DFT results

Within DFT-HSE06, a (100)-oriented surface of monoclinic Ba$_{2}$SbSnP [P2$_{1}$/m] (14.7 Å film) is found to have an electron affinity of 2.38 eV.

Within DFT-r2SCAN, a (100)-oriented surface of orthorhombic In$_{2}$AlSb$_{3}$ [Pmmn] (12.5 Å film) (remark: doubtful: it includes the strain energy of another functional's geometry) is found to have a surface energy of 0.39 J/m².

A neutral missing gold atom (site 3 of 5) in orthorhombic TaAu$_{5}$ [Amm2] (36-atom cell) was studied in DFT (LDA), where its density of states within about 0.4 eV of the Fermi level equals 0.505 states/eV per atom.

A (10-10)-oriented surface of hexagonal SrAu$_{2}$In [P6$_{3}$/mmc] (4.1 Å film) was studied in r2SCAN+SOC, where its work function equals 3.28 eV.

Within DFT-HSE06, a cadmium-for-palladium substitution (site 2 of 5) in tetragonal ScNbPd$_{14}$ [P4/mmm] (1 in 28) is found to have a density of states within about 0.4 eV of the Fermi level of 0.561 states/eV per atom.

Bi substituting for Sn in GeSi3C3Sn [Pm] (1 in 4) was studied in vdW-DF-C09, where its density of states within about 0.4 eV of the Fermi level equals 0.089 states/eV per atom.

A neutral missing strontium atom in orthorhombic Li$_{2}$SrAsH [Cmcm] (40-atom cell, from the pure elements) was studied in r2SCAN+rVV10 (remark: doubtful: it includes the strain energy of another functional's geometry), where its formation energy equals 3.95 eV.

A (010)-oriented surface of orthorhombic Ir$_{2}$Pt [Cmcm] (11.6 Å film) was studied in vdW-DF, where its density of states within about 0.2 eV of the Fermi level equals 1.143 states/eV per atom.

Within optPBE-vdW, a (11-20)-oriented surface of trigonal SrAu$_{2}$AgZn$_{2}$ [P-3m1] (8.9 Å film) is found to have a computed band gap of 0.00 eV.

monoclinic V$_{6}$B$_{3}$C [C2/m] was studied in DFT-PBEsol, where its density of states within about 0.4 eV of the Fermi level equals 0.526 states/eV per atom, its shear modulus (Hill average) equals 140.3 GPa, its Young's modulus (Hill average) equals 355.5 GPa, its highest zone-centre vibration of the computed cell equals 808.5 cm⁻¹, its energy of mixing from V3C2 and V3B2 in the Cmcm structure equals -73.74 meV/atom and its Poisson's ratio (Hill average) equals 0.267.

Cu substituting for Au in Au2In [I4/mmm] (1 in 18) was studied in optPBE-vdW, where its density of states within about 0.4 eV of the Fermi level equals 0.327 states/eV per atom.

Within r2SCAN+SOC, a (100)-oriented surface of orthorhombic AuAl [Pnma] (6.2 Å film) is found to have a surface energy of 1.19 J/m².

Within DFT-r2SCAN, a neutral missing nickel atom in tetragonal Sc$_{4}$NiCu$_{3}$ [P4/mmm] (32-atom cell) is found to have a density of states within about 0.4 eV of the Fermi level of 0.705 states/eV per atom.

Within DFT-r2SCAN, a (100)-oriented surface of tetragonal Ti$_{3}$Sn [I4/mmm] (6.0 Å film) is found to have a work function of 4.10 eV.

Within DFT-r2SCAN, a zinc-for-sodium substitution in hexagonal NaBeAs [P6$_{3}$/mmc] (1 in 8) is found to have a substitution energy of 2.41 eV.

Within DFT-r2SCAN, an aluminum-for-tin substitution (12-fold site) in tetragonal Y$_{2}$Sn$_{3}$Sb [I4$_{1}$/amd] (1 in 12) is found to have a substitution energy of 0.61 eV.

A (11-20)-oriented surface of hexagonal MgYbGa$_{4}$ [P-6m2] (10.9 Å film) was studied in DFT-r2SCAN (remark: doubtful), where its density of states within about 0.2 eV of the Fermi level equals 0.662 states/eV per atom.

hexagonal Hf$_{3}$Zr$_{3}$GaBi$_{2}$ [P-62m] was studied in DFT-PBEsol, where its bulk modulus equals 116 GPa.

Within HISS, tetragonal TaCo$_{2}$Cu [P4/mmm] is found to have a density of states within about 0.4 eV of the Fermi level of 0.163 states/eV per atom.

Within DFT-PBEsol, a (110) surface slab of Ca$_{3}$SnSe$_{4}$ (about 12 Å thick ({100} on the underlying cubic axes), with Mg for the outermost Ca) is found to have a mean distance to the nearest neighbour of 2.719 Å, a height between the outermost atoms of 8.839 Å and a distance from a replaced site to the nearest atom of the rest of the film of 2.611 Å.

Within DFT-r2SCAN, a (010)-oriented surface of monoclinic SrO$_{2}$ [C2/c] (5.7 Å film) is found to have a surface energy of 1.22 J/m².

Within DFT-r2SCAN, a neutral missing fluorine atom in monoclinic Rb$_{2}$OsF$_{2}$Cl$_{4}$ [C2/m] (36-atom cell) is found to have a computed widest gap near the Fermi level of 0.387 eV and a computed gap between filled and empty levels of 0.387 eV.

Within v2-sregTM, hexagonal GdNiAl [P-62m] is found to have a computed band gap of 0.00 eV.

Tl3SCl [C2/m] was studied in r2SCAN+rVV10, where its lattice constant a equals 12.26 Å, its lattice constant b equals 4.056 Å and its lattice constant c equals 12.12 Å.